{"formula": "bare (100)-oriented germanium surface with asymmetric dimers in a primitive (2×2) pattern", "case": "surface Ge atom (bonded to 3 Ge, and to C of the adsorbate; 0.4 Å below the adsorbate-free surface's top heavy atom) beside reacted Pt(MeCp)Me3 (split into C8H13Pt (on Ge) and CH3 (on Ge)), surface coverage 0.78 nm⁻²", "xc": "r2SCAN ΔSCF on r2SCAN+rVV10 geometries", "remark": "its lab check passed, but had no case like this; a 3p hole stands in for the 3d one; other products may be lower", "Ge 3d5/2 core-level binding energy (CLBE, from the surface's pre-adsorption vacuum level, aligned to one measured peak) [eV]": 33.54, "Ge 3d5/2 binding energy shift relative to the substrate peak [eV]": -0.26, "Ge 3d5/2 CLS in the initial-state approximation, relative to the substrate peak [eV]": -0.40, "Ge 3d5/2 final-state shift vs. the substrate line [eV]": 0.14}